Simulation summary

| Compound | Case | Functional | Remark | Result |
|---|---|---|---|---|
| reaction Al(CH3CH(CH2)CH3)3(g) + CoH(PF3)4(g) → CoAl(s) + 3 CH3C(CH2)CH3(g) + 4 PF3(g) + 2 H2(g) | - | r2SCAN+rVV10//rev-vdW-DF2 | this method missed its lab check, putting depositions too far uphill | ΔE_el for the reaction 4.11 eV; free energy change of the reaction at 200 °C, 1 bar of each gas -1.63 eV; free energy change of the reaction at 300 °C, 1 bar of each gas -2.68 eV; free energy change of the reaction at 400 °C, 1 bar of each gas -3.72 eV |
| H_O (one H on an O site) in amorphous In-Ga-Zn oxide with In:Ga:Zn = 3:1:2 | averaged across sites | HSE06 + transition-state theory with r2SCAN prefactors | a learned potential made the glass; not checked against measurements; in r2SCAN it would probably ionise first at some sites | lg(k/s⁻¹) at 100 °C of the lowest-barrier reaction turning metal-bound H into hydroxyl, q = +1 -2.7; lg(k/s⁻¹) at 250 °C of the lowest-barrier reaction turning metal-bound H into hydroxyl, q = +1 1.9; lg(k/s⁻¹) at 400 °C of the lowest-barrier reaction turning metal-bound H into hydroxyl, q = +1 4.4 |